GaAs (F-43m) with Hg on 3.12% of the Ga sites (6.9×10²⁰ cm⁻³), periodic array of neutral dopants, at the undoped r2SCAN lattice, no spin-orbit coupling by LAK on r2SCAN geometries (remark: not checked against measurements) -> energy separation of the L valley from the lowest conduction band minimum in the undoped crystal 0.269 eV, doping-induced shift of the L valley relative to the conduction band edge 0.021 eV
F-43m GaAs host with yttrium incorporated at 3.12% of the gallium lattice positions (6.9×10²⁰ cm⁻³), neutral dopants in a periodic supercell, undoped r2SCAN lattice parameters, without SOC by DFT-r2SCAN (remark: not checked against measurements) -> energy separation of the L valley from the lowest conduction band minimum in the undoped crystal 0.409 eV, doping-induced shift of the L valley relative to the conduction band edge 0.006 eV
GaP (F-43m) with a substitutional zinc concentration of 1.5×10²¹ cm⁻³ (6.25% of the gallium sublattice), neutral dopants in a periodic supercell, undoped r2SCAN lattice parameters, without SOC by LAK on r2SCAN geometries (remark: not checked against measurements) -> energy separation of the L valley from the lowest conduction band minimum in the undoped crystal 0.234 eV, doping-induced shift of the L valley relative to the conduction band edge -0.025 eV, position of the Γ conduction-band minimum relative to Ec before doping 0.657 eV, shift of the Γ-point conduction band valley relative to EC after doping -0.017 eV
F-43m ZnTe host with aluminum incorporated at 1.56% of the zinc lattice positions (2.8×10²⁰ cm⁻³), ordered doping with neutral centers, lattice parameters constrained to undoped r2SCAN+rVV10 values, excluding spin-orbit coupling by LAK on r2SCAN geometries (remark: not checked against measurements) -> energy separation of the L valley from the lowest conduction band minimum in the undoped crystal 0.255 eV, doping-induced shift of the L valley relative to the conduction band edge -0.002 eV
ZnTe (F-43m) with a substitutional antimony concentration of 1.1×10²¹ cm⁻³ (6.25% of the tellurium sublattice), ordered doping with neutral centers, lattice parameters constrained to undoped r2SCAN+rVV10 values, excluding spin-orbit coupling by TASK on r2SCAN geometries (remark: not checked against measurements) -> energy separation of the L valley from the lowest conduction band minimum in the undoped crystal 0.263 eV, doping-induced shift of the L valley relative to the conduction band edge -0.029 eV
F-43m GaAs host with titanium incorporated at 3.12% of the gallium lattice positions (6.9×10²⁰ cm⁻³), periodically repeated neutral impurity with -42m point symmetry, at the pure host's r2SCAN lattice constants, SOC not included by TASK on r2SCAN geometries (remark: not checked against measurements; another form is close in energy, and other methods may prefer it) -> energy separation of the L valley from the lowest conduction band minimum in the undoped crystal 0.337 eV, doping-induced shift of the L valley relative to the conduction band edge -0.032 eV
GaP (F-43m) with a substitutional carbon concentration of 1.5×10²¹ cm⁻³ (6.25% of the phosphorus sublattice), neutral dopants in a periodic supercell, undoped r2SCAN lattice parameters, without SOC by HSE06 on r2SCAN geometries (remark: not checked against measurements) -> energy separation of the L valley from the lowest conduction band minimum in the undoped crystal 0.238 eV, doping-induced shift of the L valley relative to the conduction band edge -0.046 eV, position of the Γ conduction-band minimum relative to Ec before doping 0.505 eV
F-43m GaP host with carbon incorporated at 1.56% of the gallium lattice positions (3.9×10²⁰ cm⁻³), neutral dopants in a periodic supercell, undoped r2SCAN lattice parameters, without SOC by LAK on r2SCAN geometries (remark: not checked against measurements) -> energy separation of the L valley from the lowest conduction band minimum in the undoped crystal 0.229 eV, doping-induced shift of the L valley relative to the conduction band edge 0.054 eV, position of the Γ conduction-band minimum relative to Ec before doping 0.660 eV
F-43m GaSb host with tellurium incorporated at 3.12% of the antimony lattice positions (5.5×10²⁰ cm⁻³), ordered doping with neutral centers, lattice parameters constrained to undoped r2SCAN+rVV10 values, excluding spin-orbit coupling by TASK on r2SCAN geometries (remark: not checked against measurements) -> energy separation of the L valley from the lowest conduction band minimum in the undoped crystal 0.225 eV, doping-induced shift of the L valley relative to the conduction band edge 0.005 eV, position of the conduction band's Δ minimum (k = 0.81 ΓX) with respect to Ec before doping 0.684 eV, change from undoped to doped in the band-edge-referenced energy of the conduction valley 0.81 of the way from the zone centre to X 0.013 eV